Calculated properties

- Fe₄Al₃B₂ in No. 123: r2SCAN meta-GGA iron 3d occupation number per atom 7.0, centroid of the occupied Fe 3d PDOS (E_F = 0) -2.11 eV, aluminum 3p occupation number per atom 2.2, centroid of the occupied Al 3p PDOS (E_F = 0) -4.71 eV, boron 2p occupation number per atom 2.7, centroid of the occupied B 2p PDOS (E_F = 0) -4.55 eV
- Fr₂(NH₃)H₂ in No. 8: r2SCAN shifted to the HSE06 gap energy at which direct absorption first reaches 1 per micrometre 3.60 eV, calculated blueshift of the absorption onset from the bandgap 0.03 eV, energy at which direct absorption first reaches 10 per micrometre 4.09 eV, α_dir(589 nm) 0.00 per μm, photovoltaic efficiency limit of a 0.5 μm film from direct optical transitions 0.8 %
- La₂InSb in No. 63: r2SCAN+rVV10 reflectivity at 450 nm 41 %, reflectivity at 550 nm 41 %, reflectivity at 633 nm 42 %, reflectivity at 650 nm 42 %
- SrCa₂SbO₆ in No. 148: r2SCAN meta-GGA μ_0M_s 0.079 T, spin polarization P at the Fermi energy -100 %
- TaO2(OH) in P1: r2SCAN meta-GGA density of states effective mass for electrons 1.6 m0, effective density of states in the conduction band at 300 K 5.1e+19 per cm³, CB1–CB2 separation 0.10 eV, effective mass of a hole (m*_h) 3.1 m0, density of states effective mass of holes 3.4 m0, valence-band effective DOS at 300 K 1.6e+20 per cm³
- BaSrGe₄ in No. 71: r2SCAN meta-GGA imaginary part of the interband dielectric function at 3 eV 12, imaginary part of the interband dielectric function at 5 eV 6.9
- La₂FeCrO₆ in No. 14: r2SCAN+U shifted to the HSE06 gap n_∞ 2.22, electronic dielectric constant 4.95, real refractive index (589 nm) 2.31, Δn(λ → ∞) 0.023, birefringence (λ = 589 nm) 0.026, reciprocal dispersive power 18
- Cr₂HfS₄ in No. 12: r2SCAN meta-GGA second-order elastic constant C11 135 GPa, second-order elastic constant C12 52.6 GPa, second-order elastic constant C13 50.9 GPa, second-order elastic constant C22 133 GPa, second-order elastic constant C23 30.7 GPa, second-order elastic constant C33 138 GPa
- SmDyCF₂ in No. 156: r2SCAN shifted to the HSE06 gap (remark: 4f levels left out) calculated blueshift of the absorption onset from the bandgap 0.12 eV, energy at which direct absorption first reaches 10 per micrometre 2.08 eV, α_dir(589 nm) 11 per μm, photovoltaic efficiency limit of a 0.5 μm film from direct optical transitions 22.5 %
- In₂GeS₄ in No. 12: r2SCAN shifted to the HSE06 gap calculated blueshift of the absorption onset from the bandgap 0.70 eV, energy at which direct absorption first reaches 10 per micrometre 1.96 eV, α_dir(589 nm) 15 per μm, photovoltaic efficiency limit of a 0.5 μm film from direct optical transitions 15.0 %
- RuPtGaAl in No. 216: r2SCAN meta-GGA unscreened plasma energy of the conduction electrons 4.57 eV, lowest plasmon energy ħω_pl 19.98 eV, α_s (opaque sample) 49 %, light transmittance τ_v of a 10 nm layer 31 %, interband ε_2 averaged over 800–2500 nm 23
- CaFe₂Al in No. 51: r2SCAN meta-GGA electric field gradient V_zz at Ca 1.15 ×10²¹ V/m², η_Q(Ca) 0.41, size of the Ca NMR quadrupolar coupling C_Q 1.13 MHz, highest ν_NQR(Ca) 0.238 MHz, electric field gradient V_zz at Al 1.58 ×10²¹ V/m², η_Q(Al) 0.31
- C₇H₇Cl₂NO₂S in No. 2: r2SCAN+SOC r2SCAN band gap with spin-orbit coupling 3.71 eV
- MgCoTi(PO₄)₃ in No. 161: r2SCAN+U magnetic moment 0.00 Bohr magnetons per atom
- La₂Ni₂Zn in No. 15: r2SCAN meta-GGA electric field gradient V_zz at La 10.6 ×10²¹ V/m², η_Q(La) 0.54, size of the La NMR quadrupolar coupling C_Q 53.0 MHz, highest ν_NQR(La) 11.0 MHz, electric field gradient V_zz at Ni 6.65 ×10²¹ V/m², η_Q(Ni) 0.15
- Ba₂AgAu₃Bi₄ in No. 115: r2SCAN+rVV10 calculated band gap with SOC 0.00 eV
- Mg₃Rh₄Ge in No. 123: r2SCAN meta-GGA DOS at the Fermi level 0.31 per eV per atom
- Sr3Pd4Sn4 in Immm: r2SCAN meta-GGA shortest Pd–Sn distance 2.64 angstrom, shortest Sr–Sn distance 3.45 angstrom, shortest Sr–Pd distance 3.50 angstrom
- Ca₂TeO₅ in No. 15: r2SCAN meta-GGA density of states effective mass for electrons 0.50 m0, effective density of states in the conduction band at 300 K 8.9e+18 per cm³, CB1–CB2 separation 1.84 eV, effective mass of a hole (m*_h) 5.2 m0, density of states effective mass of holes 5.2 m0, valence-band effective DOS at 300 K 3e+20 per cm³
- MnTe₆O₁₃ in No. 148: r2SCAN+U ΔH_f -1.27 eV/atom
- C6H9N5O4 in P-1: r2SCAN+rVV10 average Bader volume per C atom 5.8 Å3, average Bader volume per H atom 3.6 Å3, average Bader volume per O atom 16.9 Å3, average Bader volume per N atom 15.5 Å3
- Y₆RhS₅ in No. 12: r2SCAN meta-GGA reflectivity at 450 nm 32 %, reflectivity at 550 nm 34 %, reflectivity at 633 nm 49 %, reflectivity at 650 nm 50 %
- NdPm₂SmN₄ in No. 10: r2SCAN shifted to the HSE06 gap n_∞ 3.75, electronic dielectric constant 14.1, real refractive index (589 nm) 2.70, Δn(λ → ∞) 0.003, birefringence (λ = 589 nm) 0.012, energy at which direct absorption first reaches 1 per micrometre 0.67 eV
- LiV₄Ru₅ in No. 123: r2SCAN meta-GGA shortest V–Ru distance 2.47 angstrom, shortest Li–Ru distance 2.59 angstrom